Calculated properties

## α-TiCu4
HSE06 results
computed band gap: 0.00 eV